Computed values

GGA-PBEsol gives Ge₃Si₃N₈ [Pm, No. 6] (-1% [001] uniaxial strain) a hole eff. mass (directional harmonic avg.) of 1.281 m₀, a strain energy of 0.909 meV atom⁻¹ and a uniaxial tensile stress (negative in compression) of -2.430 GPa. GGA-PBEsol predicts that cubic CsSnBr3 [Pm-3m] has a hole eff. mass (directional harmonic avg.) of 0.040 m₀. GGA-PBEsol gives Y2Sc2GaN5 [R3m] a hole eff. mass (directional harmonic avg.) of 0.557 m₀. DFT-LDA gives CdZnTe₂ [P4̄m2, No. 115] (-3% biaxial strain parallel to (001)) a hole eff. mass (directional harmonic avg.) of 0.110 m₀.